(110) Mg$_{3}$VRh$_{4}$ surface (P4/mmm), 6.5 Å film by r2SCAN => WF 4.39 eV
CaPt$_{2}$Ga$_{2}$, slab model of the (100) surface, about 8 Å thick (on the ordered crystal's own axes), with Eu for the outermost Ca by r2SCAN => WF 3.81 eV
(11$\bar{2}$0) Zr$_{4}$SnC$_{2}$Sb surface (P$\bar{6}$m2), 5.1 Å film by PBEsol => WF 3.60 eV
(100) TiNb$_{7}$ surface (I4/mmm), 9.2 Å film by HSE06 => WF 4.69 eV
Ca$_{2}$MgRh$_{3}$, slab model of the (10$\bar{1}$0) surface, about 10 Å thick (on the ordered crystal's own axes) by PBEsol => WF 3.06 eV
(001) NaPoSe$_{2}$ surface (I4$_{1}$/amd), 11.9 Å film by r²SCAN+SOC => WF 4.58 eV
(10$\bar{1}$1) Pd$_{2}$CuSn$_{4}$ surface (R$\bar{3}$m), 11.0 Å film by r2SCAN => WF 4.45 eV
(101) Zr$_{4}$In$_{2}$N surface (I4$_{1}$/amd), 8.7 Å film by PBEsol => WF 3.41 eV